Task: estimate the DFT (r2SCAN) result for orthorhombic BiIn2O8Sb in #65 (at 300 K).
Answer: lattice contribution to the thermal conductivity parallel to a 21 W/(m·K), κ_lat (b axis) 12 W/(m·K) and κL,c 23 W/(m·K)

Task: estimate the r2SCAN+rVV10 result for Ga2TeS4 in I4/m (at 300 K).
Answer: median free path ℓ of the phonons that carry heat 69 nm, median phonon group velocity (heat-carrying modes) 2.3 km/s and median phonon scattering time for heat-carrying modes 26 ps